Computed values

ScZr₃ (space group P6̄m2)
functional: r²SCAN
phonon-limited basal-plane resistivity at room temperature: 69.48 μΩ-cm
c-axis electron-phonon resistivity at room temperature: 111.8 μΩ-cm
e-ph coupling constant: 0.564
electronic mean free path ℓ at room temperature: 2.904 nm

GdNbO₄ (space group I4₁/amd), at the lattice parameters of GdVO₄
functional: GGA-PBEsol
maximum site-projected spin moment: 6.844 μ_B